HSE06 on r2SCAN geometries run on amorphous oxide of In and Ga in the atomic ratio 2:1, O atom (bonded to 1 In and 3 Ga; to 1 In and 2 Ga without the defect; 3.31 Å from the defect) at an O vacancy (charge +2; the missing O was bonded to 2 In and 1 Ga; nearest metals Ga at 2.6 Å, In at 2.6 Å, In at 2.8 Å, In at 3.2 Å and In at 3.4 Å) (remark: such values missed their lab check; a learned potential made the glass; includes a lasting rearrangement of the glass) finished: quadrupole coupling C_Q of ¹⁷O = -3.12 MHz
r2SCAN+rVV10 with HSE06 band edges run on Mg3CdTe4 (P-43m), Ni_Mg, ordered alloy (remark: this method missed its lab check) finished: highest stable charge = 1 e, lowest stable charge = -1 e
a mean-field microkinetic model on r2SCAN+rVV10//rev-vdW-DF2 (worse than guessing on published processes) run on thermal ALD of Al3Ta on Al-terminated Al3Ta(110) from Ta((CH3)3CN)(N(CH3)2)3, then Al(CH3)2Cl, then H2, doses: 10 Pa for 2 s then 100 Pa for 10 s then 100 Pa for 10 s, with 5 s purges (remark: this model missed its lab check; growth from the precursor alone may be false; the model has no sink for the precursor's carbon, so any that stays limits growth; the cycles deposit an excess of the co-reactant's metal, with solid C favoured; the co-reactant alone keeps depositing its own metal; not yet steady) finished: net Al growth per cycle (400 °C) = 130 atoms/nm²
PBE0-D3(BJ)//ωB97X-D3(BJ) run on gas-phase dissociative electron attachment e⁻ + Ti(CH2tBu)Cl3 → TiCl3 + CH2tBu⁻ (remark: not checked against measurements) finished: thermochemical threshold energy at 0 K = 2.12 eV
r2SCAN on HSE06 geometries run on low quartz (SiO2), C_Si-Hf_Si pair, charge +1, spin 1/2, about C1 symmetry, nucleus: Si with 4 O at 1.60 to 1.62 Å, 3.38 Å from the atom with the most spin (remark: the isotropic part lacks core polarization) finished: isotropic ²⁹Si hyperfine coupling a = 1.74 MHz, axial ²⁹Si hyperfine coupling b (A∥ = a + 2b) = -0.57 MHz
HSE06 on r2SCAN geometries run on a-InGaZnO (In:Ga:Zn = 2:3:1), In atom (bonded to 6 O; 3.97 Å from the defect) at an O vacancy with one H 3.4 Å away (charge -1; as H on metal; the missing O was bonded to 2 In, 1 Ga and 1 Zn; the metals nearest to the vacant site are In at 1.5 Å, In at 1.8 Å, In at 2.6 Å, In at 2.8 Å and Ga at 3.4 Å) (remark: such values missed their lab check, which had only other elements; a learned potential made the glass; metals trap two of the electrons, and in HSE06 such forms are almost never as stable as charge +1) finished: quadrupole coupling C_Q of ¹¹⁵In = 246 MHz
r2SCAN run on arsenic at the Σ3 (111)[1-10] symmetric tilt grain boundary in fcc copper, solute in place of a boundary-plane Cu atom, 1 per 0.66 nm² (remark: this method missed its lab check) finished: segregation energy from a substitutional site in bulk Cu (negative if bound) = -0.02 eV
HSE06 run on monoclinic ZrO2 (P21/c), Sn on Zr's site, charge -1, spin 1/2, about C1 symmetry (remark: this charge is never the stable one) finished: net spin on all the O atoms = 0.49 electrons, net spin on all the Sn atoms = 0.40 electrons, net spin on all the Zr atoms = 0.12 electrons